Crystal  Space group  Case  Theory  Remark  Result
wurtzite AlN  #186  Se(N) defect, charge 0, spin 1/2, about Cs symmetry, nucleus: Al with 4 N at 1.90 to 1.92 Å and 1 Al at 2.64 Å, 2.64 Å from the atom with the most spin, mean of 2 alike  r2SCAN on HSE06 geometries  the isotropic part lacks core polarization  isotropic ²⁷Al hyperfine coupling a 11.0 MHz; axial ²⁷Al hyperfine coupling b (A∥ = a + 2b) 8.94 MHz
substitutional Al on Si sites at the WSi₂(110)/TiN(111) interface (tetragonal WSi₂, N-terminated TiN)  -  Γ = 1/0.71 atoms/nm², 4:9 interface supercell, twisted by 0.2°, TiN lattice strained 1.2% and 0.4%  DFT-PBEsol  the same calculation in r2SCAN missed its lab check; an idealized interface, with no sites tried inside the TiN; the fracture surfaces are metastable  Rice-Wang change in the work of separation per solute atom (negative if embrittling) (solute on the WSi2 fracture surface) 0.36 eV
Pt(CH₂CHCH₂)₂* fragmentation step giving Pt(CH₂CHCH₂)* + CH₂CHCH₂* on an Pt(111) slab  -  -  rev-vdW-DF2  this method puts whole depositions too far uphill  reaction energy (each species adsorbed separately) -0.24 eV
Ag  #225  Ru(Ag) defect  optB86b-vdW on r2SCAN geometries  not checked against measurements  solution energy (against bulk Ru) 1.94 eV
wurtzite AlN with In on 12.5% of the cation sites and La on 12.5% of the cation sites  -  stress-free, one quasi-random Al36In6La6N48 cell, uniform polarization reversal through the layered hexagonal structure  DFT-PBEsol  not checked against measurements  switching barrier 265.7 meV per formula unit; energy of the reversed state relative to the start, with the dopants left in place 5.7 meV per formula unit; spontaneous polarization (half the charge switched along c) 120.5 μC/cm²
reaction Ir(EtCp)(cod)* → Ir(cod)* + (EtCp)* on Ir(211) precovered with 7.7 CO per nm²  -  1.82 nm² cell, cod: 1,5-cyclooctadiene  optB88-vdW//rev-vdW-DF2  the same calculation in rev-vdW-DF2 missed its lab check on clean surfaces' barriers; any barrier to entering the layer is left out; DFT didn't follow the whole path  energy of the transition state relative to the gas-phase reactant -1.09 eV
zinc-blende ZnSe  #216  Cl(Se) defect, charge state +1  DFT-r2SCAN  -  Bader charge of Zn (mean over 4 atoms 2.6 Å from the defect's centre) 0.84 e; Bader charge of Se (mean over 11 atoms 4.0 Å from the defect's centre) -0.79 e
Ga3AlP4  P-43m  K on Ga's site, an ordered alloy  DFT-HSE06  -  zero phonon line (hole capture at charge -2) 1.17 eV; relaxation energy (hole capture at charge -2) 0.17 eV; mean phonon energy (hole capture at charge -2) 33 meV; lower bound on the Huang Rhys factor (hole capture at charge -2) 5.3; classical barrier to nonradiative capture (hole capture at charge -2) 1.46 eV; emission peak if radiative (hole capture at charge -2) 1.00 eV
bare anatase TiO2(101)  -  reaction Ti* + NbCl5(g) → [1 Nb in Ti's place, with 1 Cl adsorbed]* + TiCl4(g) at a top Ti atom (originally bonded to 5 O), 1.55 nm² cell  ωB97M-V//r2SCAN+rVV10  not checked against measurements  reaction energy of the conversion -1.01 eV
perovskite phase of LaLuO₃  -  (111) film at 0% biaxial strain, space group Pnma, pseudocubic axes a ≤ b ≤ c  DFT (LDA)  the same calculation in r2SCAN+rVV10 missed its lab check; r2SCAN+rVV10 missed a lab check of how strain shifts anatase's soft mode  soft-mode frequency along a 130 cm-1; soft-mode frequency along b 130 cm-1; soft-mode frequency along c 89 cm-1; soft-mode share of the ionic permittivity along a 0.21; soft-mode share of the ionic permittivity along b 0.21; soft-mode share of the ionic permittivity along c 0.46
reaction Si3H8* → SiH3SiH2* + SiH3* on Si-terminated PtSi(011) (axes b < a < c) precovered with 6.3 Cl per nm²  -  A = 1.58 nm²  harmonic transition-state theory on r2SCAN+rVV10//rev-vdW-DF2  the same calculation in rev-vdW-DF2 missed its lab check on clean surfaces' barriers; the surface itself rearranges  log10 of the backward rate constant in s⁻¹ (300 °C, per site at unit coverages) -4.1
the reaction Ti(CH3CH(CH2)O)* → Ti* + CH3CH(CH2)O* on Si/Ti-terminated Ti5Si3(0001)  -  -  RPBE//rev-vdW-DF2  this method puts whole depositions too far uphill; the program warned about an electronic state  reaction energy (each species adsorbed separately) 0.53 eV
H loss from adsorbed CH₃CH₂OH to give CH₃CH₂O* and H* on Mo(110) after preadsorption of 2.3 C5H5 per nm²  -  A = 1.75 nm²  optB88-vdW//rev-vdW-DF2  the same calculation in rev-vdW-DF2 missed its lab check on clean surfaces' barriers; the clean surface's cell may differ in width  energy of the transition state less that on the clean surface, both relative to the gas 0.17 eV
O_C–H complex near the interface between SiO₂ and the polar faces of 4H-SiC  -  in the 4H-SiC, 4.2 Å away from interface 1 with SiO₂, Si face (0001)  DFT-r2SCAN  one site in one model; one charge is only metastable; the same calculation in HSE06 missed its lab check  transition level above valence band of 4H-SiC (+3/+1) -0.19 eV; transition level above valence band of 4H-SiC (+2/+1) -1.32 eV
surface step Al(CH₃)₂Cl* + CuCl* → Al(CH₃)₂Cl₂* + Cu* on the Al/Cu-terminated (101) surface of θ-CuAl₂  -  -  r2SCAN+rVV10//rev-vdW-DF2  this method puts whole depositions too far uphill  reaction energy (each species adsorbed separately) 0.34 eV
adsorption system of BF₃ on hydroxylated In₂O₃(111) (bixbyite), 3.4 bridging OH nm^-2  -  molecularly adsorbed at 0.56 per nm²  r2SCAN+rVV10  not checked against measurements  adsorption energy (negative if bound) -2.23 eV
C-type Y₂O₃  -  Oᵢ-Hᵢ associate, charge 0, spin 1/2, about C1 symmetry, nucleus: Y with 7 O at 2.25 to 2.47 Å, 2.47 Å from the atom with the most spin  r2SCAN on HSE06 geometries  this charge is never the stable one; the isotropic part lacks core polarization  isotropic ⁸⁹Y hyperfine coupling a -0.30 MHz; axial ⁸⁹Y hyperfine coupling b (A∥ = a + 2b) -1.47 MHz
bare W(110)  -  S atom (bonded to H and C, and to 2 W of the surface) of intact adsorbed BuSH, coverage 0.88 per nm²  r2SCAN+rVV10  at best metastable, as a reacted form is lower  bond length S-H 1.36 Å; bond length S-C 1.85 Å; shortest bond length S-W (to the surface) 2.42 Å; longest bond length S-W (to the surface) 2.44 Å; height above the adsorbate-free surface's top heavy atom 2.0 Å
clean Ru(0001)  -  C atom (bonded to 2 H, N and C; one of 4 alike) of intact adsorbed SiH2(NEt2)2, 0.63 nm⁻² coverage  PBEsol ΔSCF on r2SCAN+rVV10 geometries  not checked against measurements; at best metastable, as a reacted form is lower  core-level C 1s binding-energy shift (relative to C bonded to 2 H, N and C in gaseous SiH2(NEt2)2, after adding the adsorbate-free surface's work function) -0.95 eV
RhAl  Pm-3m  Si migration by the vacancy mechanism, on Al's site, paired with a vacancy of Al  RPBE on r2SCAN geometries  the same calculation in r2SCAN missed its lab check  activation energy of diffusion at a fixed vacancy concentration 1.76 eV
the gas-phase protolysis TiI4 + CH3SH → Ti(CH3S)I3 + HI  -  -  ωB97X-D3(BJ)  -  activation entropy at 298 K and 1 bar (from separated reactants, singlet path) -146.3 J/(mol K); zero-point contribution to the activation enthalpy (from separated reactants, singlet path) -7.6 kJ/mol
α-Ge  -  Oᵢ-C(Ge) associate, at the measured lattice, charge 0, Cs symmetry, atom: the defect's O, with 2 Ge as neighbours  DFT-r2SCAN  -  single-atom (Einstein) wavenumber (stiffest axis, with all other atoms held) 824 cm-1; single-atom (Einstein) wavenumber (middle axis, with all other atoms held) 330 cm-1; single-atom (Einstein) wavenumber (softest axis, with all other atoms held) 113 cm-1
tantalum nitride (TaN)  #187  cleavage along a (10-10) plane doped with Ru at Ta sites, WC-type, Ru areal density 2.95 nm⁻² = 1 per 4 primitive cells of the cleavage plane, neutral cell, 1.70 Å interlayer cut, one side N-terminated and the other Ta-terminated, Ru ending up on the relaxed Ta side  DFT-r2SCAN  r2SCAN probably overstates the clean faces' magnetism  Bader charge of Ru 0.27 e; shortest Ru-N distance 2.166 Å; height of Ru above the outermost host atom -0.58 Å
rutile SnO₂  -  Cr(Sn) defect, charge state 0, 2 unpaired spins, defect concentration 1e20 cm⁻³  r2SCAN + T-matrix and Boltzmann transport  this method missed its lab check; leaves out scattering by the defect's spin or reorientation  mean phonon-defect scattering rate (1.5 THz) 0.82 ns⁻¹; mean phonon-defect scattering rate (2 THz) 2.6 ns⁻¹; mean phonon-defect scattering rate (3 THz) 13 ns⁻¹; mean phonon-defect scattering rate (4 THz) 42 ns⁻¹; mean phonon-defect scattering rate (6 THz) 75 ns⁻¹; mean phonon-defect scattering rate (8 THz) 110 ns⁻¹